Computed values

- HgGeTe2, atomically thin sheet: DFT (PBEsol) average nearest-neighbor distance 2.700 Å, vertical distance between the top and bottom atoms 4.979 Å, lattice constant a 4.334 Å, ⟨d⟩ from the Te site to its 3 NNs 2.765 Å
- In2Al3As5 (I-4m2), +2.25% shear strain between [100] and [001]: DFT (PBEsol) average nearest-neighbor distance 2.494 Å, shortest Al–neighbor distance in the first coordination shell 2.461 Å, longest center-to-vertex distance in the Al coordination polyhedron 2.493 Å
- FeCo2Mn (C2/m), on the lattice of FeCo2Pd: DFT (PBEsol) average nearest-neighbor distance 2.495 Å, ⟨d⟩ from the Mn site to its 14 NNs 2.669 Å
- ordered SnS0.5Se0.5 (#166), (10-10) in-plane biaxial strain of -3%, no out-of-plane cell relaxation: DFT (PBE) average nearest-neighbor distance 2.881 Å, shortest Se–neighbor distance in the first coordination shell 2.947 Å, longest center-to-vertex distance in the Se coordination polyhedron 2.985 Å
- Sr2CeWS6 (P4/mmm), on the lattice of Ba2CeWS6: DFT (PBEsol) average nearest-neighbor distance 2.647 Å, ⟨d⟩ from the Sr site to its 12 NNs 3.530 Å
- SnO (Pmn21), +1.5% shear strain between [001] and [100]: PBE+D3(BJ) average nearest-neighbor distance 2.153 Å, shortest O–neighbor distance in the first coordination shell 2.153 Å, longest center-to-vertex distance in the O coordination polyhedron 2.170 Å
- ScFeO3 (#148), in the GaFeO3 lattice: DFT (PBE) average nearest-neighbor distance 1.935 Å, ⟨d⟩ from the Sc site to its 6 NNs 2.079 Å
- layered perovskite Li2SrTa2O7 (#139), under uniaxial strain of +3% in the [001] direction, other dimensions fixed: DFT (PBE) average nearest-neighbor distance 2.064 Å, shortest O–neighbor distance in the first coordination shell 1.906 Å, longest center-to-vertex distance in the O coordination polyhedron 2.138 Å